Simulation summary

- CaZn4Al2(101) [I4/mmm, no. 139], 4.1 Å thick layer: optB86b-vdW workfunction 4.56 eV
- Pd15CuIn4 [P4/mmm, no. 123], neutral V_In defect (site 2 of 2), cell size N_atoms = 40: SG4 electronic DOS in a window of about ±0.4 eV centered on the Fermi energy 0.912 states/eV per atom
- Ca2Pt3PdAl4 [P-4m2, no. 115]: DFT-PBEsol electronic DOS in a window of about ±0.4 eV centered on the Fermi energy 0.496 states/eV per atom
- magnesium selenate(100) [I-4, no. 82], 8.1 Å thick layer: DFT (LDA) calculated VBM–CBM gap 3.98 eV
- ordered In0.2Al0.8As0.5Sb0.5 [P1, no. 1], Ge_In defect (next to 3 As and 1 Sb), 1/4 substitution: DFT-HSE06 calculated energy gap between occupied and unoccupied states 0.000 eV
- CaNi2Cu4(100) [I4/mmm, no. 139], 9.3 Å thick layer: N12 electronic DOS in a window of about ±0.2 eV centered on the Fermi energy 0.582 states/eV per atom
- BaIrNiCu(11-20) [R3m, no. 160], 8.4 Å thick layer: MACE-MPA-0 (machine-learned potential) γ_surf 1.08 J m-2
- Sc6IrAg5 [Immm, no. 71], neutral Ir_Sc defect (next to 6 Ag, 2 Ir and 6 Sc), pure-element reservoirs, 24-atom supercell: PET-MAD-S 1.6 (machine-learned potential) E_f -0.65 eV
- Mg2La3In(110) [P4/mmm, no. 123], 5.5 Å thick layer: HISS calculated VBM–CBM gap 0.00 eV
- Y5AgSe3S [Cm, no. 8]: PET-MAD-S 1.6 (machine-learned potential) cell volume per atom 24.0 Å³/atom
- HfTaN(100) [P4/nmm, no. 129], 8.2 Å thick layer: vdW-DF-cx electronic DOS in a window of about ±0.2 eV centered on the Fermi energy 0.690 states/eV per atom
- ScTiNi5Pd [P4/mmm, no. 123]: MACE-MPA-0 (machine-learned potential) cell volume per atom 12.9 Å³/atom
- Bi4Se3SCl4 [Pm, no. 6]: PET-OMat-S+D3(BJ) (machine-learned potential) bulk elastic modulus 25 GPa
- ordered TaWSe3.5Te0.5 [Pm, no. 6], neutral Te_Ta defect (next to 6 Se), pure-element reservoirs, 24-atom supercell: r²SCAN+rVV10 E_f 5.26 eV
- full-Heusler ZrFe2Si, neutral Fe_Si defect, cell size N_atoms = 32: AM05 (remark: doubtful: the moment doesn't fit the electron count, so bands are partly filled on this k-mesh) calculated energy gap between occupied and unoccupied states 0.000 eV
- Nb4Ru5Co [C2/m]: PET-OMat-S (machine-learned potential) wavenumber of the lowest-lying optical phonon at the Brillouin zone centre (negative if imaginary) 70.22 cm-1
- FeBi2SnO6(010) [P2_1/c, no. 14], 12.0 Å thick layer: PBEsol+U (remark: doubtful: it includes the strain energy of another functional's geometry) γ_surf 1.00 J m-2
- V3Ru3Ga2(11-20) [R3m, no. 160], 10.5 Å thick layer: DFT-HSE06 workfunction 4.60 eV
- Hf6Ir5Rh [P-1, no. 2], neutral Ir_Hf defect (site 1 of 3), pure-element reservoirs, 24-atom supercell: PET-OMat-S (machine-learned potential) E_f 2.94 eV
- Rh2In2Sn [P-3m1, no. 164]: DFT-PBEsol wavenumber of the lowest-lying optical phonon at the Brillouin zone centre (negative if imaginary) 109.6 cm-1
- HfTaGaC(10-10) [P-3m1, no. 164], 13.7 Å thick layer: HSE12s workfunction 3.98 eV
- stannite CZGS: DFT (LDA) calculated widest band gap in the vicinity of the Fermi level 0.574 eV, calculated energy gap between occupied and unoccupied states 0.574 eV; vs experiment: band gap = 2.25 eV (stannite, 300 K, direct)
- rocksalt manganese mononitride, H_N defect, 1/16 substitution: TM (remark: not the ground state) electronic DOS in a window of about ±0.4 eV centered on the Fermi energy 0.579 states/eV per atom, spin polarization near E_F 8.53 %, net spin magnetic moment per cell 51.11 μB, largest single-site spin moment (m_max) 3.226 μB
- MgHf2In [P4/mmm, no. 123]: DFT-HSE06 cell volume per atom 21.4 Å³/atom